Calculated properties

[r2SCAN] LaPd2BiSb (space group P4/nmm): Bader volume averaged over La sites = 24.2 Å³, Bader volume averaged over Pd sites = 21.8 Å³, Bader volume averaged over Bi sites = 27.1 Å³, Bader volume averaged over Sb sites = 24.7 Å³
[r2SCAN+rVV10] PuNp2Rb3Se6 (space group #12): Bader volume averaged over Rb sites = 28.7 Å³, Bader volume averaged over Np sites = 22.5 Å³, Bader volume averaged over Pu sites = 22.2 Å³, Bader volume averaged over Se sites = 38.4 Å³
[r2SCAN] CdAcSbO (space group #129): Bader volume averaged over Ac sites = 24.3 Å³, Bader volume averaged over Cd sites = 21.7 Å³, Bader volume averaged over Sb sites = 37.4 Å³, Bader volume averaged over O sites = 15.1 Å³
[r2SCAN+U] CrTi3V2P6O24 (space group #146): Bader volume averaged over Cr sites = 7.6 Å³, Bader volume averaged over Ti sites = 7.2 Å³, Bader volume averaged over V sites = 11.9 Å³, Bader volume averaged over P sites = 2.8 Å³, Bader volume averaged over O sites = 15.2 Å³
[r2SCAN] IrTa (space group #51): Bader volume averaged over Ta sites = 12.8 Å³, Bader volume averaged over Ir sites = 18.9 Å³
[r2SCAN+rVV10] copper gallium telluride (space group #160): Bader volume averaged over Cu sites = 16.8 Å³, Bader volume averaged over Ga sites = 18.9 Å³, Bader volume averaged over Te sites = 36.3 Å³
[r2SCAN] Pd2Mg5 (space group #194): Bader volume averaged over Mg sites = 8.0 Å³, Bader volume averaged over Pd sites = 46.2 Å³
[r2SCAN+U] Pu4LiF10 (space group #2): Bader volume averaged over Li sites = 4.0 Å³, Bader volume averaged over Pu sites = 20.9 Å³, Bader volume averaged over F sites = 15.0 Å³
[r2SCAN] OsYb2NaO6 (space group #31): Bader volume averaged over Na sites = 8.8 Å³, Bader volume averaged over Yb sites = 13.0 Å³, Bader volume averaged over Os sites = 10.6 Å³, Bader volume averaged over O sites = 14.6 Å³
[r2SCAN] CrAu6Zn (space group P4/mmm): Bader volume averaged over Cr sites = 11.3 Å³, Bader volume averaged over Au sites = 18.6 Å³, Bader volume averaged over Zn sites = 11.7 Å³
[r2SCAN+rVV10] AuBa6N3 (space group #11): Bader volume averaged over Ba sites = 35.1 Å³, Bader volume averaged over Au sites = 42.3 Å³, Bader volume averaged over N sites = 20.5 Å³
[r2SCAN] AgS2 (space group #13): Bader volume averaged over Ag sites = 19.1 Å³, Bader volume averaged over S sites = 21.9 Å³
[r2SCAN] GaNi10B3 (space group #225): Bader volume averaged over Ni sites = 10.5 Å³, Bader volume averaged over Ga sites = 11.8 Å³, Bader volume averaged over B sites = 7.1 Å³
[r2SCAN] InZn4Ag3Sr2 (space group #115): Bader volume averaged over Sr sites = 20.1 Å³, Bader volume averaged over Ag sites = 25.7 Å³, Bader volume averaged over Zn sites = 19.7 Å³, Bader volume averaged over In sites = 25.8 Å³
[r2SCAN+rVV10] YbBrCl2 (space group #12): Bader volume averaged over Yb sites = 14.0 Å³, Bader volume averaged over Br sites = 39.0 Å³, Bader volume averaged over Cl sites = 32.6 Å³
[r2SCAN] Zn3BaAs3 (space group #223): Bader volume averaged over Ba sites = 30.2 Å³, Bader volume averaged over Zn sites = 16.0 Å³, Bader volume averaged over As sites = 29.6 Å³